formula & space group & case & theory & distance from the O atom to its nearest neighbour, Al (charge +1) [Å] & displacement of the O atom from the lattice site (charge +1) [Å] & distance from the O atom to its nearest neighbour, Al (charge -1) [Å] & displacement of the O atom from the lattice site (charge -1) [Å] \\
\hline
Al2SbAs & P-4m2 & O on Sb's site, an ordered alloy & DD-RSH-CAM & 1.73 & 0.99 & 1.72 & 1.23 \\